Calculated properties

According to PET-OMAD-S (machine-learned potential), Ca3MgC8 (Immm) (remark: doubtful: the cell and its end members may not have kept one structure) has a mixing energy relative to MgC2 and CaC2 in the P42/mnm structure of 30.99 meV per atom.